* TlCsSiSe$_{3}$ (No. 2): r2SCAN+rVV10 shifted to the HSE06 gap onset of direct absorption at 1 per μm 2.95 eV, calculated onset above band gap 0.34 eV, onset of direct absorption at 10 per μm 3.21 eV, direct absorption at 589 nm 0.00 per μm, efficiency of an ideal solar cell 0.5 μm thick by direct absorption 4.5 %
* BiCr2GeO8 (Cmmm): r2SCAN+U permittivity at 633 nm (ε1) 6.0, permittivity at 633 nm (ε2) 1.4
* C14 Laves phase Mg$_{2}$Ba: DFT (r2SCAN) nearest neighbours (Mg–Mg) 3.20 Å, nearest neighbours (Ba–Mg) 3.80 Å
* In$_{4}$RuBa (No. 51): DFT (r2SCAN) unscreened plasma energy of free electrons 3.43 eV, least unscreened plasma energy over polarisations 2.63 eV, lowest plasmon 11.54 eV, sunlight absorbed by an opaque piece 45 %, daylight through a 10 nm film 24 %, width of hyperbolic range 0.00 eV
* AlPd$_{4}$MgSc$_{2}$ (No. 166): DFT (r2SCAN) elastic constant (C11) 188 GPa, elastic constant (C12) 98.1 GPa, elastic constant (C13) 89.1 GPa, elastic constant (C33) 196 GPa, elastic constant (C44) 34.4 GPa, elastic constant (C14) -12.7 GPa
* K4Mg3H10 (I4/mmm): DFT (r2SCAN) nearest neighbours (Mg–H) 1.99 Å, nearest neighbours (K–H) 2.79 Å
* Sr2NCl3 (C2/m): r2SCAN+rVV10 calculated least direct gap 0.97 eV
* Pu$_{3}$TlK$_{2}$O$_{12}$ (No. 166): DFT (r2SCAN) energy above hull 88 meV/atom, cohesive energy 4.88 eV/atom, density 6.42 g/cm³, formation energy with spin-orbit coupling -2.311 eV/atom
* C$_{8}$H$_{8}$I$_{2}$NO$_{2}$Rh (No. 2): r2SCAN+rVV10 electrons per atom (filled shells, N 2p) 2.5, band centre from the valence band top (filled shells, N 2p) -6.29 eV, electrons per atom (filled shells, H 1s) 0.6, band centre from the valence band top (filled shells, H 1s) -6.24 eV, electrons per atom (filled shells, Rh 4d) 8.1, band centre from the valence band top (filled shells, Rh 4d) -1.93 eV
* Y$_{8}$Ge$_{3}$TeSe$_{4}$ (No. 166): r2SCAN+rVV10 states at the Fermi level per eV per atom of its element (Y 4d) 0.35, states at the Fermi level per eV per atom of its element (Ge 4s) 0.001, states at the Fermi level per eV per atom of its element (Ge 4p) 0.094, states at the Fermi level per eV per atom of its element (Te 5s) 0.002, states at the Fermi level per eV per atom of its element (Te 5p) 0.055, states at the Fermi level per eV per atom of its element (Se 4p) 0.049
* AuK$_{6}$I$_{5}$ (No. 12): r2SCAN+rVV10 volume 41.8 Å³/atom
* TiMn$_{2}$Tl$_{2}$S$_{6}$ (No. 12): DFT (r2SCAN) net moment 0.73 μB/atom
* AuPtScY (No. 99): DFT (r2SCAN) permittivity at 633 nm (ε1) -3.8, permittivity at 633 nm (ε2) 6.7
* AgCu2HS2O10 (C2/m): r2SCAN shifted to the HSE06 gap refractive index at 589 nm (at 18° from a) 2.54, refractive index at 589 nm (at 11° from c) 2.41, refractive index at 589 nm (along b) 3.13
* C$_{30}$H$_{28}$B$_{2}$N$_{2}$O$_{4}$ (No. 2): r2SCAN+rVV10 energy above hull 200 meV/atom, cohesive energy 5.20 eV/atom, density 1.43 g/cm³
* Np$_{2}$NiBaS$_{4}$ (No. 63): DFT (r2SCAN) plasma frequency 0.73 eV, rms Fermi velocity 2.15 ×10⁵ m/s, resistivity times mean free path 207 ×10⁻¹⁶ Ω m², lowest plasma frequency 0.64 eV, highest plasma frequency 0.80 eV, resistivity times mean free path along best axis 181 ×10⁻¹⁶ Ω m²